compound; space group; case; theory; film refractive index at 248 nm; thin-film extinction coefficient (k) at λ = 248 nm
Cu2 Ni1 O4 Sn1; P2/m, No. 10; gap: G0W0, wavelength: 248, period: 100, width: 30, height: 150; r2SCAN with the gap of VASP's G0W0@r2SCAN, with independent particles; 2.49; 1.53
Pd1 Sb1 Zr1; Pnma, No. 62; gap: HSE06, wavelength: 248, period: 100, width: 30, height: 150; PBEsol, with independent particles; 2.23; 2.08
Ag1 La1 Ni1; Cmcm, No. 63; gap: HSE06, wavelength: 248, period: 100, width: 30, height: 150; PBEsol, with independent particles; 1.40; 2.29
delafossite AgFeO2; R-3m, No. 166; gap: G0W0, wavelength: 248, period: 100, width: 30, height: 150; r2SCAN+U with the gap of VASP's G0W0@r2SCAN, with independent particles; 2.40; 1.88
Ba6 Li2 Zn1; Fmmm, No. 69; gap: HSE06, wavelength: 248, period: 100, width: 30, height: 150; r2SCAN, with independent particles; 0.74; 1.35
C1 N3 Zr6; R3, No. 146; gap: HSE06, wavelength: 248, period: 100, width: 30, height: 300; r2SCAN, with independent particles; 2.51; 1.79
infinite-layer CaCuO2; -; gap: G0W0, wavelength: 248, period: 100, width: 30, height: 150; r2SCAN with the gap of VASP's G0W0@r2SCAN, with independent particles; 1.85; 0.65
ordered Mg0.25Cd0.5Zn0.25Te; I-4, No. 82; gap: G0W0, wavelength: 248, period: 100, width: 30, height: 150; r2SCAN with the gap of G0W0@r2SCAN, with independent particles; 3.19; 1.39